Calculations on atomic H on CH₂CHCH₂-precovered (3.4 nm⁻²) Co/Si-terminated CoSi(100) (A = 1.17 nm²) with rev-vdW-DF2 (remark: this method missed its lab check on clean surfaces) yield a formation energy with H₂(g) as the reference state of -0.19 eV and a change in adsorption energy relative to the clean surface (positive = weaker binding) of 0.03 eV.
With ωB97M-V/C-PCM//B3LYP-D4, we obtain for water-induced Si–O bond scission in aqueous SiH₂(GeH₃)-OH (a molecular model of SiGe) (pure water, 3 explicit water molecules added, via the associative pathway) (remark: this method missed its lab check; the change with temperature is unreliable) a log10 k (Eyring, per bond, k in s⁻¹, 80 °C, pure water) of -3.0 and a log10 k (Eyring, per bond, k in s⁻¹, 160 °C, pure water) of -1.7.
With RPBE//r²SCAN+rVV10, we obtain for the reaction Si3H8(g) + H* → Si2H5* + SiH4(g) (exchange with a surface group; the molecule's Si atom gives one of its own H atoms to the leaving group, and takes the surface's) at a surface Sn atom next to Ge on Ge(001)-(2×1):H (surface supercell of 2.56 nm²) (remark: not checked against measurements) a ΔE_ads before reaction (negative if bound) of 0.43 eV, an energy of reaction between isolated reactants and isolated products of -0.32 eV, an energy change from separated reactants to products still adsorbed on the surface of -0.11 eV and a desorption energy E_des (gaseous product) of -0.21 eV.
Calculations on O trapped at a vacancy of N in Ta5N6 (P63/mcm) (O next to 5 Ta and 1 N) with PBEsol on rescaled r²SCAN geometries (remark: not checked against measurements; the real crystal is probably full of vacancies, unlike this ideal one) yield a binding energy of interstitial oxygen to the vacancy excluding ZPE (positive for attraction) of 4.74 eV and a trapping energy of interstitial oxygen at the vacancy (positive if trapping is favourable, including r2SCAN zero-point energy) of 4.77 eV.
With LAK on r²SCAN geometries, we obtain for a Zn atom (bonded to 4 O and 1 H; to 4 O without the defect; 1.78 Å from the defect) at an O vacancy holding one H (charge +1; as H on metal; the missing O was bonded to 1 In and 3 Zn; nearest metals Zn at 1.8 Å, Zn at 2.0 Å, In at 2.4 Å, Zn at 2.5 Å and Zn at 3.0 Å) in amorphous indium zinc oxide with an atomic In:Zn ratio of 1:3 (remark: such values missed their lab check; a learned potential made the glass) a ⁶⁷Zn quadrupole coupling constant (C_Q) of -10.8 MHz.
Calculations on an F atom (bonded to C; one of 2 alike) of intact adsorbed CHF3 on amorphous HfO2 with 6.7 F per nm² (coverage 0.84 per nm²) with HSE06 ΔSCF on r²SCAN+rVV10 geometries (remark: its lab check passed, but had no case like this; one small patch, and a learned potential made the glass; the surface is metastable, as it has a lower form) yield a binding energy E_b of the fluorine 1s level with respect to the vacuum level of the surface without adsorbates (calibrated to one measured line) of 694.52 eV.
Calculations on a hexagonal wurtzite Ga₀.₆₇Sc₀.₃₃N(0001) slab between the N-terminated (111) surfaces of two VN electrodes shorted together (t = 8 cation layers, cation-ordered alloy (minority species in zigzag chains), VN (B1) strained to lattice-match the film, abrupt monodomain model, P directed away from this interface) with r²SCAN+rVV10 (remark: not checked against measurements; an electrode reconstructed) yield an out-of-plane separation Δz between the film's outermost cations and the electrode's terminating plane of 2.54 Å, an interface-plane rumpling on the electrode side of 0.30 Å, a QTAIM charge per unit area on the closer half of the electrode of 0.26 e/nm², an average Bader charge per N atom in the film's outermost N layer of -1.39 e and a largest outward offset of the film's N from its terminal cation layer of 0.93 Å.
With HSE06 on r²SCAN+rVV10 geometries, we obtain for Al-doped m-Hf₀.₇₅Zr₀.₂₅O₂ (P21/c), 12.5 cat% Al, with 3.12% compensating O vacancies (no applied stress, one SQS realization with cell contents Hf₂₁Zr₇Al₄O₆₂) (remark: not checked against measurements) a calculated band gap (counting any defect levels) of 5.53 eV.
With DD-PBE0 on HSE06 geometries, we obtain for a substitutional rhodium impurity at the hafnium site (Rh_Hf) in ordered Hf₀.₅Zr₀.₅O₂ (Pc) (polar orthorhombic phase, Hf and Zr in alternate (001) planes, charge -2, spin 1/2, about C1 symmetry, nucleus: O with 1 Hf at 2.03 Å and 2 Zr at 2.03 to 2.12 Å, 2.83 Å from the atom with the most spin) a ¹⁷O isotropic hyperfine coupling constant of -10.9 MHz, an A_dip(¹⁷O) (A∥ = A_iso + 2A_dip) of -1.65 MHz, a C_Q(¹⁷O) of 0.85 MHz and a ∫(ρ↑ − ρ↓) dV over the atom's Voronoi cell of 0.014 electrons.
With HSE06 hybrid DFT, we obtain for Re on Zn's site in wurtzite ZnO (P63mc) (charge +3, spin 1, about C3v symmetry, nucleus: O with 1 Re at 2.00 Å and 3 Zn at 2.09 Å, 2.0 Å from the atom with the most spin) an oxygen-17 hyperfine interaction tensor eigenvalue closest to zero of 7.12 MHz, a ¹⁷O principal hyperfine coupling constant (middle by magnitude) of -8.95 MHz, a ¹⁷O principal hyperfine coupling constant (largest in magnitude) of -8.95 MHz and a core correction A_1c to the ¹⁷O Fermi-contact hyperfine coupling of 6.55 MHz.
With rev-vdW-DF2 with spin-orbit coupling, we obtain for a bilayer of HfSSe (Se-Hf-S from the bottom) on ZrS2 in AbC AbC stacking (sites lettered from the bottom, anions in capitals, strained to a common lattice) (remark: not checked against measurements) a Γ-point valence band edge referenced to the upper vacuum level of -5.769 eV, a share of the VBM partial charge density in layer 1 from the bottom of 0.00 %, a share of the VBM partial charge density in layer 2 from the bottom of 100 %, an E_C(M) − E_vac,top of -5.447 eV, a wavefunction weight on layer 1 from the bottom at the conduction band edge E_c of 96 % and a wavefunction weight on layer 2 from the bottom at the conduction band edge E_c of 4 %.
With r²SCAN+rVV10//rev-vdW-DF2, we obtain for the reaction Al(CH3)Cl2* → AlCl2* + CH3* on Al/Cu-terminated θ-CuAl2(101) (remark: this method puts whole depositions too far uphill) a reaction energy E_rxn, non-interacting separate adsorbates of 0.18 eV.
With LAK + Landauer transport, we obtain for the Ag impurity in a Σ7 [1̄11](321) symmetric tilt boundary of FCC Rh (substitutional solute on the Rh site, 3.7 atoms nm⁻²) (remark: the same calculation in r2SCAN missed its lab check on pure metals' clean boundaries; the solute changed the boundary's structure; may not be converged) an increase in resistance-area product over the clean boundary of -0.012 fΩ m², a RA product of 0.483 fΩ m², an average probability of electron reflection of 52.9 % and a ballistic Landauer conductance per unit area of 1.096 ×10¹⁵ S/m².
With r²SCAN+rVV10 with HSE06 band edges, we obtain for Ti on Hf's site in 1T-HfS2 (P-3m1) (in the growth that favours it most, with chemical potentials relative to the elements of -3.15 eV for Ti and -4 eV for Hf) (remark: not checked against measurements) a formation energy at the VBM for charge state +2 of 0.98 eV, a formation energy at the VBM for charge state 0 of 0.17 eV, a formation energy at the VBM for charge state -1 of 1.71 eV and a formation energy (E_F = E_g/2) of 0.17 eV.
With RPBE on rescaled r²SCAN geometries, we obtain for a free-standing 0.64 nm thick (010) film of Cu3Al (Pmmn) (with the a axis shorter than b, 5 atomic layers, both faces Al/Cu-terminated, 300 K, current along [001]) (remark: not checked against measurements) a ballistic conductance per unit width for a Fermi level shift of -0.2 eV of 7.95 G₀/nm, a ballistic conductance per unit width for a Fermi level shift of -0.1 eV of 8.14 G₀/nm, a ballistic conductance per unit width for a Fermi level shift of +0.1 eV of 7.50 G₀/nm and a ballistic conductance per unit width for a Fermi level shift of +0.2 eV of 8.06 G₀/nm.
With r²SCAN+rVV10, we obtain for a vacuum-separated HfO₂ (001) slab containing 6 cation layers and constructed from the monoclinic structure (space group P21/c) (p(2×1), clean surfaces, 2 substitutional Lu at Hf sites with 1 O vacancy per 53 Å² cell, dopants in the surface cation layer) (remark: not checked against measurements; the k-mesh can miss a band edge; 4f levels left out) a vacuum level on the side nearer the dopants minus the valence band edge energy of 6.87 eV, a far-side ionization potential (IP) of 7.27 eV, an electron affinity (E_vac − E_C), near-dopant face of 2.81 eV, an electron affinity of the far surface of 3.21 eV and a calculated band gap (counting any surface states) of 4.06 eV.
With PBEsol ΔSCF on r²SCAN geometries, we obtain for a phosphorus–chlorine defect pair (P_Si–Cl_C) in 4H-SiC (4H polytype, charge +2, on the C site with 4 Si at 1.89 Å and the Si site with 4 C at 1.89 to 1.90 Å, atom: Cl with 3 Si at 2.24 to 2.28 Å and 1 P at 2.74 Å, part of the defect) (remark: such values missed their lab check, which had only other elements) a ΔE_B(Cl 2p) relative to Cl_C (q = +3) of -0.86 eV.
Calculations on a Co atom (bonded to 4 C and Co, and to 2 Ru of the surface; one of 2 alike) of intact adsorbed dicobalt hexacarbonyl tert-butylacetylene on clean Ru(0001) (coverage 0.63 × 10¹⁴ cm⁻²) with r²SCAN ΔSCF on r²SCAN+rVV10 geometries (remark: its lab check passed, but had no case like this; partly dissociated, with a bond stretched by over 18%; its calibration, in a metal, may not carry over; less sure for a transition metal in a compound) yield an E_B(Co 2p3/2) (E_F = 0, calibrated to one experimental line) of 779.20 eV.
With ωB97M-V/SMD//B3LYP-D4, we obtain for the aqueous-phase peracetic acid oxidation of the Si-Ge bond in a Si(GeH₃)(SiH₃)(OH)-GeH₃ cluster representing SiGe (with 3 extra water molecules treated explicitly, 1 mol L⁻¹ etchant, oxidation via a multistep mechanism) (remark: this method missed its lab check; a structure keeps a stray imaginary mode) an electronic energy of the product complex relative to the isolated reactants of -494.9 kJ/mol.
With LAK ΔSCF on r²SCAN geometries, we obtain for the metal atom (of those within 4 Å) whose 1s level changes most at an O vacancy (charge +2) in a-InGaZnO₄ (remark: not checked against measurements; a learned potential made the glass; without the cell's charged background, about 0.2 eV higher per unit of positive charge; some sites include a lasting rearrangement of the glass) an avg. ΔBE(In 3d) (9 sites bonded to 4 O, vs. mean In BE of the defect-free film) of 0.52 eV, an avg. ΔBE(In 3d) (15 sites bonded to 5 O, vs. mean In BE of the defect-free film) of 0.34 eV, a site-averaged Zn 2p CLS (36 Zn sites, site BE minus mean Zn BE in the defect-free film) of 0.51 eV, a lowest Zn 2p chemical shift from the mean zinc binding energy in the defect-free film (36 sites where the atom is zinc) of -0.79 eV, a Zn 2p BE shift vs. the defect-free film's Zn mean (highest of 36 sites occupied by Zn) of 1.29 eV and an avg. ΔBE(Zn 2p) (13 sites bonded to 3 O, vs. mean Zn BE of the defect-free film) of 0.79 eV.
Calculations on O on As's site next to interstitial H in zinc-blende GaAs (F-43m) (charge +2, Cs symmetry) with HSE06 at r²SCAN's lattice yield a length of the O–H bond at the defect center in a supercell of 64 lattice sites with single-k-point sampling of 0.968 Å.
With HSE06 hybrid DFT, we obtain for a vacancy of Ti in anatase TiO2 (I41/amd) (net spin 1 μB at charge -1 and 0 μB at charge -2, in a metastable form at charge -2) (remark: one charge is never the lowest (negative U); the host also self-traps holes; such barriers missed their lab check, and real ones can be far lower) a hole capture barrier from Marcus theory (initial charge state -2) of 0.11 eV.
Calculations on the reaction of NbCl₃I₂ with HI to form NbCl₂I₃ and HCl in the gas phase with ωB97M-V//ωB97X-D3(BJ) (remark: this method missed its lab check on activation energies) yield a Δ‡H at 298 K (singlet PES, referenced to separated reactants) of 34.6 kJ/mol.
Calculations on an O atom (bonded to 2 In and 1 Ga; 3.46 Å from the defect) at an O vacancy holding two H (charge 0; as one H on metal and a hydroxyl; the missing O was bonded to 2 In and 1 Ga; nearest metals Ga at 1.9 Å, In at 2.3 Å, In at 2.5 Å, Zn at 3.2 Å and Zn at 3.8 Å) in amorphous In-Ga-Zn-O (In:Ga:Zn = 5:1:6) with HSE06 on r²SCAN geometries (remark: such values missed their lab check; a learned potential made the glass; it may ionize in a larger cell) yield a ¹⁷O NMR quadrupolar coupling parameter C_Q of 6.07 MHz.
With r²SCAN+rVV10 + transition-state theory with a kT/h prefactor, we obtain for O vacancy near the amorphous Al₂O₃/amorphous SiO₂ interface (5.2 Å into the amorphous Al2O3 from interface 1, total charge 0, reaction: among the atoms of the O vacancy + H2, a step that breaks Al-O, Al-H, Al-H, Al-O, Al-H and Al-O and forms Al-O, Al-O, Al-O and Al-H) (remark: one path at one site in one model; a more direct path may be much lower; more than one step, with one saddle converged; not checked against measurements) a log10 of the zero-point-energy-corrected forward reaction frequency in Hz (s⁻¹) at 125 °C of 1.3 and a log10 of the zero-point-energy-corrected forward reaction frequency in Hz (s⁻¹) at 400 °C of 6.3.
With rev-vdW-DF2, we obtain for MoCp(CO)2(NO) adsorbed on Mo(321) precovered with 10.8 NH per nm² (A = 1.67 nm²) (remark: the surface itself rearranges; an adsorbed state may be short-lived; it may split as it lands) a d(Mo–N) in the adsorbate of 1.94 Å and a d(N–O) in the adsorbate of 1.30 Å.
Calculations on a substitutional silver impurity at the cadmium site (Ag_Cd) in cubic ordered Mg₀.₇₅Cd₀.₂₅Te (P4̄3m) (ordered alloy) with HSE06 hybrid DFT yield a ZPL position for electron capture by a center of charge 0 of 2.23 eV, a reorganization energy for electron capture by the q = 0 defect of 0.24 eV, a mean phonon energy of the q → q − 1 electron-capture transition with q = 0 of 24 meV, a lower bound on the HR factor for electron capture at charge 0 of 10.1, a configuration-coordinate crossing-point barrier for electron capture by the 0 charge state of 4.04 eV and an emission peak energy for radiative electron capture in charge state 0 of 1.98 eV.
With r2SCAN meta-GGA, we obtain for a NH-decorated O vacancy near the interface of amorphous Al₂O₃ on a β-Ga₂O₃(2̄01) substrate (1.1 angstroms inside the Al₂O₃ (amorphous) from interface 1) (remark: one site in one model; a lower structure may be missing; not checked against measurements) a passivation reaction energy (negative if exothermic) exchanging atoms with N2 molecules and H2 molecules (Fermi level at mid-gap of β-Ga2O3) of -1.51 eV and a passivation reaction energy (negative if exothermic) from NH3, releasing H2 (Fermi level at mid-gap of β-Ga2O3) of -0.52 eV.
Calculations on TaAl3 (I4/mmm) (D022 structure, in tension along [111], other stresses relaxed) with DFT (PBEsol) yield a true stress at 1% tensile strain of 2.57 GPa, a true stress at 2.5% tensile strain of 6.10 GPa, a true stress at 5% tensile strain of 11.1 GPa, a true stress at 7.5% tensile strain of 15.2 GPa, a true stress at 10% tensile strain of 18.1 GPa and a true stress at 12.5% tensile strain of 19.8 GPa.
Calculations on CCHCH2CHCCH2CH2CO adsorbed on Pt(111) with rev-vdW-DF2 yield a sum of net atomic Bader charges over the adsorbate of -0.18 e, a ΔΦ upon adsorption (1 adsorbate per 1.29 nm²) of -1.09 eV and a highest-frequency harmonic mode of the adsorbate of 3025 cm^-1.
With r²SCAN-D4/SMD//B3LYP-D4, we obtain for the aqueous cleavage of the Si-As bond of SiH2(OH)-AsH2 (a cluster model of arsenic-doped silicon) by OH⁻ with N(CH3)4⁺ (3 further explicit waters, etchant at 1 mol/L, its parts already together, associative path) (remark: this method missed its lab check; in ωB97M-V/SMD it lies below a neighboring minimum, so is no barrier from that side) a Gibbs energy of the Si–As cleavage transition state (TS2) at 25 °C measured from the reactants at infinite separation of -5.9 kJ/mol.
With r2SCAN meta-GGA, we obtain for a Zn atom (bonded to 4 O; 3.93 Å from the defect) at interstitial H (charge +1; as a hydroxyl; nearest metals Zn at 2.4 Å, Zn at 2.4 Å, Zn at 2.5 Å, Zn at 2.6 Å and In at 2.6 Å) in amorphous indium zinc oxide with an atomic In:Zn ratio of 1:2 (remark: not checked against measurements; a learned potential made the glass; without the cell's charged background, about 0.2 eV higher per unit of positive charge; with the core hole its sign may differ) an initial-state Zn 1s core-level binding energy shift relative to the Zn average in the defect-free film of -0.09 eV and an initial-state Zn 1s core-level shift (CLS) from the same atom's binding energy in the pristine structure of 0.04 eV.